RPBE predicts that a single Co adatom on Cu(100) under 1.5% of biaxial tension (remark: not checked against measurements) has a lowest hopping diffusion barrier of 0.606 eV and a barrier for replacement of a surface-layer atom by the adatom (exchange process) of 0.556 eV. HSE gives wz-GaN:Li,Si with 8.33% Li and 16.7% Si as percentages of all cation sites (fully relaxed, single Ga36Si8Li4N48 SQS) (remark: not checked against measurements) an a-axis lattice parameter of 3.143 angstrom and a lattice constant c of 5.108 angstrom. DD-RSH-CAM predicts that Cu on Zr's site in ZrO2 (Pca21) (remark: less sure for a partly filled d or f shell; this method missed its lab check) has an ε(3+/+) − Ev of 1.41 eV, an Ec − ε(3+/+) of 5.05 eV, an ε(+/2-) − Ev of 1.83 eV, an Ec − ε(+/2-) of 4.64 eV, an ε(2-/3-) − Ev of 5.29 eV and an Ec − ε(2-/3-) of 1.18 eV. PBE0-D3(BJ) gives the gas-phase reaction V(tBu)4 → VH(tBu)3 + Me2C=CH2 (remark: not checked against measurements) a ΔH^‡(298 K), single step of 141.1 kJ/mol and a ΔS‡ (298 K, 1 bar), one step of -12 J/(mol K). scalar-relativistic LDA gives a free pair of neutral fluorine and iodine atoms (lowest potential curve found, separated-atom asymptote set to zero) (remark: not checked against measurements) a V(r = 0.5 Å) of 927.8 eV, a V(r = 0.6 Å) of 526.6 eV, a V(r = 0.7 Å) of 319.2 eV, a V(r = 0.8 Å) of 199.1 eV, a V(r = 0.9 Å) of 122.0 eV and a V(r = 1 Å) of 72.19 eV. rev-vdW-DF2 predicts that the reaction Ir(MeCp)(chd)* → Ir(cyclo[CH2CHCHCHCHCH])(MeCp)* + H* on Ir(111) precovered with 3.7 NH per nm² (1.61 nm² cell, chd: 1,3-cyclohexadiene) (remark: the barrier may be too high, as the path starts above the reactants' lowest state; the layer rearranges into a higher form than its reference, and a lower one may exist; the search may have missed a lower arrangement of the layer) has a C-H bond length in the transition state (breaking bond) of 1.38 angstrom, an abs(ν_imag) at the TS, rigid slab of 496 1/cm, a net adsorbate charge at the transition state from Bader analysis of 0.08 e and a zero-point energy contribution to the forward activation barrier of -0.23 eV. RPBE//rev-vdW-DF2 gives Al(CH3CH(CH2)CH3)F2 adsorbed on Al/Ni-terminated NiAl(110) (remark: the same calculation in rev-vdW-DF2 missed its lab check on binding energies) a harmonic ΔG_ads at 200 °C, 10 Pa of 0.52 eV, a harmonic ΔG_ads at 300 °C, 10 Pa of 0.81 eV and a harmonic ΔG_ads at 400 °C, 10 Pa of 1.09 eV. RPBE//rev-vdW-DF2 gives the dissociation of adsorbed Cu(CF3C(O)CC(CF3)O) into adsorbed Cu and adsorbed CF3C(O)CC(CF3)O on Al-terminated θ-CuAl2(001) a barrier height from the adsorbed reactant to the transition state of 0.60 eV. r²SCAN gives a normal Si-Si bond near the interface between nitrided SiO2 and Si(001) (1.2 Å into the Si from interface 1, total charge 0, reaction: Si-Si + HCl → Si-Cl + H-Si) (remark: one path at one site in one model; a route with other bond changes is lower; more than one step, with one saddle converged; not checked against measurements) a forward reaction barrier of 1.61 eV and a back-reaction barrier, Eb,rev of 1.61 eV. rev-vdW-DF2//r2SCAN+rVV10 predicts that the reaction GaCH3* → Ga* + CH3* (decomposition of an adsorbed fragment; the group's CH3 moves to a surface Ge atom that is two bonds from its site) bridging the two atoms of one dimer (Ge and Ge) on Ge-terminated Si(001)-(2×1), clean apart from the reaction site, with Ge as the top atomic layer (A = 2.36 nm² per surface cell) (remark: r2SCAN+rVV10 missed its lab check on barriers; the surface rearranged as it relaxed) has an energy barrier measured from the start of the path of 0.81 eV and a reverse barrier height Eb,rev of 1.52 eV. HSE06 ΔSCF on r2SCAN geometries predicts that an O atom (neighbours In at 2.02 Å (which has 4 O), In at 2.06 Å (6 O), In at 2.10 Å (5 O); 2.45 Å from the defect) at an O vacancy holding one H (charge +1; as H on metal; the missing O was bonded to 4 In; nearest metals In at 2.0 Å, In at 2.5 Å, In at 2.6 Å, In at 3.0 Å and In at 3.7 Å) in am-In2O3 (remark: not checked against measurements; a learned potential made the glass; without the cell's charged background, about 0.2 eV higher per unit of positive charge) has an O 1s XPS binding energy shift vs. the mean over O atoms in the defect-free film of 0.37 eV. transition-state theory on r2SCAN-D4//PBE0-D3(BJ) predicts that the gas-phase reaction Mg(EtCp)2 + HF → Mg(EtCp)F + EtCpH (remark: not checked against measurements; the saddle lies below the separated products; the reactants first form a complex; the barrier from the reactants' complex may be much higher; at the collision or kT/h limit) has a log10(k′/s⁻¹), with k′ the pseudo-first-order rate constant at 100 Pa co-reactant and 200 °C of 6.9 and a log10(k′/s⁻¹), with k′ the pseudo-first-order rate constant at 100 Pa co-reactant and 300 °C of 6.9. r²SCAN predicts that interstitial Zn in InAl7N8 (Cm) (an ordered alloy) (remark: this charge state isn't settled) has a zinc Bader net charge at a total defect charge of +2 of 0.96 e and a zinc Bader net charge at a total defect charge of 0 of -0.17 e. scalar-relativistic r2SCAN gives a free pair of neutral argon and osmium atoms (lowest electronic state found, interaction energy divided by the bare nuclear Coulomb repulsion) (remark: not checked against measurements; lacks spin-orbit coupling, which matters here) a Coulomb screening function at an internuclear distance of 2.8 Å of 1.26e-05, a Coulomb screening function at an internuclear distance of 3 Å of 3.92e-06 and a Coulomb screening function at an internuclear distance of 3.25 Å of -1.36e-06. r²SCAN gives TlCu2S2 (I4/mmm) (r2SCAN structure) a Fermi velocity averaged over the Fermi surface of 3.59 ×10⁵ m/s. r²SCAN predicts that Al (Fm-3m) (in tension along [111], other stresses relaxed) (remark: past the first instability in r2SCAN) has a d(Al–Al) (most elongated Al–Al bond, tensile strain ε = 17.5%) of 3.135 angstrom, a d(Al–Al) (most elongated Al–Al bond, tensile strain ε = 20%) of 3.183 angstrom, a d(Al–Al) (most elongated Al–Al bond, tensile strain ε = 22.5%) of 3.232 angstrom, a d(Al–Al) (most elongated Al–Al bond, tensile strain ε = 25%) of 3.281 angstrom, a d(Al–Al) (most elongated Al–Al bond, tensile strain ε = 27.5%) of 3.330 angstrom and a d(Al–Al) (most elongated Al–Al bond, tensile strain ε = 30%) of 3.380 angstrom.